First-principles data

[transition-state theory on rev-vdW-DF2//r²SCAN+rVV10 (no better than guessing on published processes)] Pt(111) (clean) vs. a-SiO2 (4.1 OH nm⁻²), initial uptake of HfCl4 with no inhibitor, precursor pressure of 10 Pa (remark: this method missed its lab check on sticking probabilities; first steps on ideal surfaces, not a film's selectivity; one patch of a glass that a learned potential made; the slab has a lower form; this approach missed its lab check on selectivity; uptake on Pt(111) may be too high): log10 of the uptake rate ratio of Pt(111) to SiO2 at 150 °C = -0.3